Computed values

compound; space group; theory; result; experiment
red lead; Pbam, no. 55; r2SCAN; formation energy -1.13 eV atom⁻¹; Pb3O4 (P42/mbc): formation enthalpy -718.4 kJ/mol (298.15 K)
BaSI; C2/m, no. 12; r²SCAN+rVV10; magnetization M 0.00 Bohr magnetons per atom; -
BaSiSe3; C2/m, no. 12; r²SCAN+rVV10; magnetization M 0.00 Bohr magnetons per atom; -
Co3Si; P63/mmc; r2SCAN; formation energy -0.14 eV atom⁻¹; -